Formula  Case  Functional  Remark  Result
B-niobium pentoxide  point defect H$_{O}$, 8f Wyckoff site, 2 Nb neighbours, mean distance 1.94 Å  r²SCAN with HSE06 band edges  a further charge may be stable; this method missed its lab check  most positive thermodynamically stable charge state 1 e; lowest thermodynamically stable charge state 0.00 e
amorphous In-Ga-Zn-O (In:Ga:Zn = 3:1:2)  O atom (neighbours Ga at 1.85 Å (which has 4 O), Zn at 1.94 Å (4 O), In at 2.06 Å (5 O)), defect-free, melt-quenched sample 3  r2SCAN meta-GGA  not checked against measurements; a learned potential made the glass  O 1s BE shift (initial state only) vs. mean O BE of the defect-free film 0.23 eV
a-In-Ga-O (cation ratio In:Ga = 1:1)  Ga atom (bonded to 4 O at 1.82 to 1.87 Å), defect-free, melt-quenched sample 1  r²SCAN with semicore states  such values missed their lab check; a learned potential made the glass  quadrupole interaction constant C_Q of the ⁷¹Ga nucleus 19.8 MHz
stack of SiO2 on Si0.75Ge0.25(001) strained to Si  heterointerface 1  HSE06 hybrid DFT  one small model of the interface; the alloy is an ordered stand-in; this method missed its lab check  hole barrier from Si$_{0.75}$Ge$_{0.25}$ into amorphous SiO$_{2}$ (VBM of Si$_{0.75}$Ge$_{0.25}$ minus VBM of amorphous SiO$_{2}$) 3.75 eV; ΔE$_{C}$ = E$_{C}$(a-SiO$_{2}$) − E$_{C}$(Si$_{0.75}$Ge$_{0.25}$) 2.81 eV
amorphous In-Ga-Zn-O (In:Ga:Zn = 1:3:6)  Zn atom (bonded to 5 O; 3.66 Å from the defect) at interstitial H (charge -1; as H on metal; nearest metals Zn at 1.7 Å, Zn at 1.7 Å, Ga at 2.6 Å, Zn at 2.7 Å and Ga at 3.0 Å)  LAK on r²SCAN geometries  such values missed their lab check; a learned potential made the glass; usually not the lowest form at this charge  nuclear quadrupole coupling constant C_Q of ⁶⁷Zn -20.9 MHz
pristine monoclinic ZrO$_{2}$($\bar{1}$11) slab after adding 5.3 HF per nm² as adsorbate  in-plane supercell area: 1.33 nm2  r²SCAN+rVV10  a rebuilt layer, which a real surface needn't reach  Bader charge before modification (mean), lifted surface O bonded to 2 added H -1.32 e; ⟨q$_{Bader}$⟩ after modification, lifted surface O bonded to 2 added H -1.26 e; average pre-modification O–Zr bond distance over the unbroken backbonds of lifted surface O coordinated to 2 added H 2.174 Å; O–Zr bond length following modification, averaged over the intact back bonds of raised surface O bonded to 2 added H 2.277 Å
an O vacancy with added 2 H near the interface of amorphous HfO2 on amorphous InGa3Zn2O8  2.0 Å into the amorphous HfO2 from interface 1  HSE06 hybrid DFT  one site in one model; one charge is only metastable; the passivant doesn't stay bonded at the defect; includes a wider rearrangement of the stack; this method missed its lab check  +4/+2 CTL referenced to the VBM of amorphous InGa$_{3}$Zn$_{2}$O$_{8}$ 3.66 eV
anatase TiO$_{2}$:Sr (1 Sr replacing Ti, 1 O vacancy, 12-formula-unit cell)  minimum-energy configuration among those examined, no residual stress, sp. gr. P1, anatase parent-cell axes (a ≤ b), monodomain at constant strain and 0 K  DFT (PBEsol)  the same calculation in r2SCAN+rVV10 missed its lab check; the anatase cell is partly reconstructed  ΔD/(ε$_{0}$ ΔE) along b between E = ±1 MV/cm 44.4; ΔP$_{b}$ at 1 MV/cm (stiffer polarity) 3.74 μC/cm²; stored energy density U under an electric field of 1 MV/cm in the less polarizable sense along b 1.85 J/cm³; induced dipole moment per unit volume at 1 MV/cm along the dielectrically softer sense of b 3.94 μC/cm²; b-axis energy storage density (ESD) at 1 MV/cm in the softer sense 1.97 J/cm³